Computed values

| formula | symmetry | case | functional | remark | result |
|---|---|---|---|---|---|
| bilayer H-MoTe2 with 3R-type AbA BcB stacking | - | stacking listed bottom to top, anions in uppercase, symmetric dual-gate doping, electronic temperature 300 K, fixed atomic positions | rev-vdW-DF2 | not checked against measurements | share of the carriers on layer 1 from the bottom with 3×10¹³ holes per cm² 0.41; share of the carriers on layer 2 from the bottom with 3×10¹³ holes per cm² 0.59; share of the carriers on layer 1 from the bottom with 1×10¹³ holes per cm² 0.38; share of the carriers on layer 2 from the bottom with 1×10¹³ holes per cm² 0.62; share of the carriers on layer 1 from the bottom with 0.3×10¹³ holes per cm² 0.37; share of the carriers on layer 2 from the bottom with 0.3×10¹³ holes per cm² 0.63 |
| clean (100) surface of NiO | - | recoil ejection of O from the surface, T = 0 K, cell area A = 1.38 nm², outward recoil ⊥ surface, outermost O bound to 5 substrate Ni atoms | r²SCAN | - | mean length of its O-Ni bonds to the surface (before the kick) 2.07 Å; Bader charge of the kicked O (before the kick) -1.22 e; mean Bader charge of the Ni bonded to it (before the kick) 1.21 e |
| bare W(110) slab | - | Al atom (in C2H5Al; bonded to C, and to 4 W of the surface) of reacted AlEt3 (split into C2H5Al (on W) and 2 × C2H5 (on W)), adsorbate coverage of 0.88 per nm² | RPBE ΔSCF on r²SCAN+rVV10 geometries | not checked against measurements; other products may be lower | core-level Al 2p3/2 binding-energy shift (relative to Al bonded to 3 C in gaseous AlEt3, after adding the adsorbate-free surface's work function) -2.27 eV |
| wurtzite GaN with titanium substituted on 18.8% of cation sites and a compensating cation-vacancy concentration of 6.25% of cation sites | - | σ = 0, monodomain, single SQS configuration, Ga36Ti9N48 | GGA-PBEsol | not checked against measurements | piezoelectric constant e33 1.05 C/m²; piezoelectric constant e31 -0.31 C/m²; piezoelectric constant e15 -0.17 C/m²; piezoelectric constant e31,f of a clamped film -0.66 C/m² |
| indium zinc oxide (amorphous, 1 In per 1 Zn) | - | H atom (neighbours Zn at 1.66 Å (which has 3 O), In at 1.88 Å (5 O); nearest O at 2.62 and 2.81 Å) at interstitial H (charge -1; as H on metal; nearest metals Zn at 1.7 Å, In at 1.9 Å, Zn at 2.5 Å, Zn at 3.2 Å and In at 3.3 Å) | r²SCAN | such values missed their lab check, which had only other elements; a learned potential made the glass; usually not the lowest form at this charge | quadrupole coupling C_Q of ²H 0.065 MHz; field-gradient asymmetry η 0.22 |
| Si(100)-(2×1), with one Cl on each dimer atom | - | one impact of a neutral 50 eV Ar atom, incident at 75° from the normal, on a line that passes 1.52 Å from Cl 1.9 Å above the top and 0.90 Å from Cl 1.9 Å above the top, slab at 0 K, depths below the host's highest atom, negative above it | r²SCAN molecular dynamics | one trajectory, not a mean | kinetic energy of the slab (at 119.5 fs) 3.07 eV; kinetic energy of the slab (at 159.9 fs) 3.14 eV; kinetic energy of the slab (at 411.9 fs) 3.85 eV |
| wurtzite gallium mononitride | P63mc, hexagonal | iron–vacancy complex (Fe_Ga–Vac_N), charge +3, spin 5/2, about C3v symmetry, nucleus: Ga with 4 N at 1.93 to 1.97 Å, 3.29 Å from the atom with the most spin, mean of 6 alike | HSE | the sign means little, as η is near 1 | quadrupole coupling eQVzz/h of ⁶⁹Ga 9.25 MHz; field-gradient asymmetry η 0.91 |
| the aqueous reaction HF + Si(NH2)2(NHSiH3)2 → SiH3(NH2) + SiF(NH2)2(NHSiH3) | - | undissociated molecules at 1 mol/L in pure water, no explicit solvent | ωB97M-V/C-PCM//B3LYP-D4 | checked against only a few measurements | Gibbs energy of reaction at 25 °C -83.5 kJ/mol |
| CH2CHCHC* + O* -> CHCHCHC* + OH* on Ru (10-11) | - | - | rev-vdW-DF2 | this method missed its lab check; a lower path, on which other bonds change too, may exist | activation barrier from the separately adsorbed reactants 1.55 eV |
| the gas-phase reaction CF3C(O)CCOH → OHCCCO + CF3 | - | - | a collision-limit estimate on ωB97M(2)//PBE0-D3(BJ) with Lindemann falloff | not checked against measurements | log10 of an upper bound on the rate constant in s⁻¹ (300 °C, in 100 Pa of N2) -8.9 |
| hydroxylated anatase TiO2(001), with 4.7 terminal OH per nm², after replacing 4.7 OH per nm² by F | - | 1.28 nm² surface cell | r²SCAN+rVV10 | - | shift of the vacuum level from the unmodified surface (against the potential deep in the slab) 0.94 eV |
| reaction MoCp2* → Mo(cyclo[CCHCHCHCH])(Cp)* + H* on Mo(111) | - | - | RPBE//rev-vdW-DF2 | - | activation barrier from the adsorbed reactant 0.71 eV |
| S substituting for Si at the coincidence interface of tetragonal MoSi2(110) with Ti(0001) | - | area per solute 0.71 nm², surface cell ratio 4:9, relative rotation 0.1°, residual Ti strain 2.8% / 2.5% | r²SCAN | this method missed its lab check; an idealized interface, with no sites tried inside the Ti; a lower structure may exist; a lower, rearranged form isn't counted; the conductor would break within itself first | Rice-Wang change in the work of separation per solute atom (negative if embrittling) (solute on the Ti fracture surface) -2.48 eV; change in the work of separation per area (solute on the Ti fracture surface) -0.56 J/m² |
| amorphous In-Ga-Zn oxide (In:Ga:Zn = 3:1:1) | - | Zn atom (neighbours O at 1.89, 1.91 and 1.97 Å; nearest metal In at 2.92 Å; 2.59 Å from the defect) at an O vacancy (charge +2; the missing O was bonded to 1 In and 3 Zn; nearest metals Zn at 2.2 Å, Zn at 2.6 Å, In at 2.7 Å, Zn at 2.7 Å and Zn at 3.3 Å) | r²SCAN ΔSCF | not checked against measurements; a learned potential made the glass; without the cell's charged background, about 0.2 eV higher per unit of positive charge | core-level Zn 2p binding-energy shift (relative to its element's mean in the defect-free film) 0.99 eV |
| gas-phase reaction Mg(NEtMe)2 → MgH(NEtMe) + MeN=CHMe | - | - | CCSD(T)//PBE0-D3(BJ) | not checked against measurements | reaction enthalpy at 298 K 125.5 kJ/mol |
| SiCl4 adsorbed on bare NiSi(010), in the setting Pnma, whose b is the shortest axis | - | coverage 0.89 per nm², intact | rev-vdW-DF2 | may include a relaxation of the slab itself; the thin slab distorts; the surface is metastable, as it has a lower form; at best metastable, as a reacted form is lower in r2SCAN+rVV10 | shortest bond from adsorbate Cl to surface Ni 2.35 Å |
| gas-phase dissociation InCl(NMe3) → In(NMe3) + Cl | - | - | CCSD(T)//ωB97X-D3(BJ) | not checked against measurements | bond dissociation energy at 0 K 4.59 eV |
| one Kr atom on free-standing graphene with a ten-atom hole (two fused rings) whose 8 rim atoms each carry one H | - | - | HSE06-D3(BJ) on r²SCAN+rVV10 geometries | r2SCAN+rVV10 missed its lab check on the few such cases measured; partly strain, at r2SCAN+rVV10's lattice constant | energy relative to the free gas (at the transition state for passing through) 0.54 eV; barrier to pass through the sheet from its physisorption well 0.70 eV |
| gaseous B(allyl)Cl2 | - | name: (allyl)dichloroborane | binary-encounter-Bethe (BEB) theory on Hartree-Fock orbitals with an ωB97M-V threshold | not checked against measurements | peak total electron-impact ionization cross section 14.6 Å²; electron energy at the peak of the ionization cross section 74 eV |
| wet-etch reaction in which liquid water breaks the Ge-Ge bond of germanium modeled as a Ge(GeH3)2(OH)-GeH3 cluster | - | direct pathway with no adduct intermediate, in pure water, 3 extra water molecules treated explicitly | LC-ωPBE-D3(BJ)/SMD//B3LYP-D4 | this method missed its lab check | Gibbs energy of the reactant complex relative to the separated reactants (25 °C) 12.1 kJ/mol; Gibbs energy of the intermediate relative to the separated reactants (with the bond broken and a new group on the center, 25 °C) 142.1 kJ/mol; Gibbs energy of the product complex relative to the separated reactants (25 °C) 15.3 kJ/mol |
| ligand-exchange equilibrium [Sc(H2O)7]³⁺ + H2PO4⁻ ⇄ [Sc(H2PO4)(H2O)5]²⁺ + 2 H2O in aqueous medium | - | ligand, in any protonation state: phosphate | r²SCAN-D4/SMD//B3LYP-D4 with no outer waters | the same calculation in ωB97M-V/SMD missed its lab check; the method's mean absolute error on like measurements is 8.8 log units | log10 of the binding constant at 25 °C 11.3 |
| hexagonal Al3Y | P63/mmc, hexagonal | 0.2 at.% Al-rich | PBEsol + transition-state theory with r²SCAN vibrations | the same calculation in r2SCAN missed its lab check on diffusion in compounds; a lower path may exist | Arrhenius activation energy at 300 °C of the net-transport (not tracer) diffusivity of Al (in the basal plane) 2.90 eV; log10 of the net-transport (not tracer) diffusivity of Al in cm²/s at 100 °C (in the basal plane) -38.9; log10 of the net-transport (not tracer) diffusivity of Al in cm²/s at 300 °C (in the basal plane) -25.3; log10 of the net-transport (not tracer) diffusivity of Al in cm²/s at 400 °C (in the basal plane) -21.5 |
| zinc-blende GeSi | F-43m, cubic | gallium on the silicon site (Ga_Si), ordered host, 1×10²⁰ defects per cm³ in charge state -1, excluding free-carrier scattering | HSE06 (partly with r²SCAN force constants) + T-matrix and Boltzmann transport | the same calculation in r2SCAN missed its lab check on dopants that give free carriers; the real, disordered material conducts heat much less well | lattice thermal conductivity at 200 K 108 W/(m K); lattice thermal conductivity at 400 K 59.1 W/(m K); lattice thermal conductivity at 600 K 42.4 W/(m K) |
| reaction Al(N(CH3)2)3* → Al(N(CH3)2)2* + N(CH3)2* on Al-terminated RuAl(100) | - | - | RPBE//rev-vdW-DF2 | - | activation barrier from the adsorbed reactant 0.64 eV; energy of the transition state relative to the gas-phase reactant -0.51 eV |